Computed values

| Formula | Space group | Functional | Result |
|---|---|---|---|
| MgPH | Ama2 | HSEsol | calculated least direct gap 3.02 eV; density 1.81 g/cm³; energy above competing phases 37 meV/atom |
| Sr2Al2S5 | Cmcm | hybrid DFT (HSE06) | calculated least direct gap 3.59 eV; calculated band gap with spin-orbit coupling 3.59 eV; density 2.84 g/cm³; energy above competing phases 69 meV/atom |
| ordered AlSb0.5As0.5 | I-42d | hybrid DFT (HSE06) | calculated least direct gap 1.82 eV; calculated band gap with spin-orbit coupling 1.68 eV |
| Li2Y(BH4)S2 | P3 | r2SCAN0 | calculated least direct gap 5.22 eV; density 2.41 g/cm³; energy above competing phases 28 meV/atom |
| CsLaTe2 | R-3m | DFT (r2SCAN) | calculated least direct gap 2.43 eV |
| SrRuH8 | I4mm | hybrid DFT (HSE06) | calculated least direct gap 4.78 eV; calculated band gap with spin-orbit coupling 4.74 eV |
| LaO(NO3) (lanthanum oxynitrate) | Pcca | hybrid DFT (HSE06) | calculated least direct gap 4.76 eV; calculated band gap with spin-orbit coupling 4.75 eV |
| HgAsO3I | R-3 | hybrid DFT (HSE06) | calculated least direct gap 1.66 eV; calculated band gap with spin-orbit coupling 1.31 eV |